* gas-phase ion-pair formation e⁻ + AlMe2(OMe) → AlMe2⁺ + OCH3⁻ + e⁻: CCSD(T)//ωB97X-D3(BJ) (remark: not checked against measurements) thermochemical threshold energy at 0 K 9.72 eV
* gas-phase dissociative ionization e⁻ + Zr(NMe2) → Zr⁺ + NMe2 + 2 e⁻: B2GP-PLYP-D3(BJ)//ωB97X-D3(BJ) (remark: not checked against measurements; a ground state's spin is unsure; an atom's spin-orbit lowering may be too small) thermochemical threshold energy at 0 K 10.06 eV
* gas-phase dissociative ionization e⁻ + NHiPr → NiPr⁺ (rearranged) + H + 2 e⁻, parent molecule: isopropylaminyl radical: ωB97M-V//ωB97X-D3(BJ) (remark: not checked against measurements) thermochemical threshold energy at 0 K 10.02 eV
* gas-phase dissociative ionization e⁻ + W(O)Me → WO⁺ + CH3 + 2 e⁻: ωB97M-V//ωB97X-D3(BJ) (remark: not checked against measurements) thermochemical threshold energy at 0 K 10.74 eV
* TeF⁺ + F + 2e⁻ channel in electron ionization of gaseous TeF2: B2GP-PLYP-D3(BJ)//ωB97X-D3(BJ) (remark: not checked against measurements) thermochemical threshold energy at 0 K 12.69 eV
* the gas-phase dissociative ionization e⁻ + GaCpMe → GaCp⁺ + CH3 + 2 e⁻: PBE0-D3(BJ)//ωB97X-D3(BJ) (remark: not checked against measurements) thermochemical threshold energy at 0 K 8.44 eV
* gas-phase dissociative electron attachment e⁻ + InMe2(NC4H8) → InMe2 + NC4H8⁻, ligand: pyrrolidino: PBE0-D3(BJ)//ωB97X-D3(BJ) (remark: not checked against measurements) thermochemical threshold energy at 0 K 2.06 eV
* gas-phase dissociative electron attachment e⁻ + n-C4F9 → 1-C4F8 + F⁻, parent molecule: nonafluorobutyl radical: PBE0-D3(BJ)//ωB97X-D3(BJ) (remark: not checked against measurements) thermochemical threshold energy at 0 K -0.75 eV